{"formula": "Ag2KRbSe2", "sg": "#99", "xc": "TM", "remark": "doubtful", "directionally averaged hole effective mass (harmonic mean) [mₑ]": 0.800}
{"formula": "AuCaHg3", "sg": "#107", "xc": "DFT (LDA)", "remark": "doubtful: it includes the strain energy of another functional's geometry", "formation energy per atom [eV per atom]": -0.4}
{"formula": "SnGeAs2Se2", "sg": "Pnna", "xc": "DFT (LDA)", "formation energy per atom [eV per atom]": -0.1}
{"formula": "HK3Te", "sg": "#221", "xc": "DFT-HSE06", "calculated bandgap energy [eV]": 3.9}